Simulation summary

compound  symmetry  theory  remark  directional harmonic mean hole mass ⟨1/mh*⟩⁻¹ [m0]
PtTeSeS3  P-1  AK13  -  1.056
F6Li2Si  P321  GGA-PBEsol  doubtful  4.619